compound; space group; case; method; result; experiment
wurtzite ZnS; P63mc; -; PBE; "lattice parameter a 3.843 Å; unit cell dimension c 6.302 Å; crystal density 4.016 g/cc; avg. NN distance rNN 2.355 Å; minimum distance between any two atoms 2.355 Å"; a = 3.82, c = 6.25 Å (wurtzite), density 4.09 g/cm³ (wurtzite 2H, X-ray density)
Al3PN2; Cmc21; (110)-oriented surface, 15.1 Å film; LDA; conduction band minimum below the vacuum level 3.62 eV; -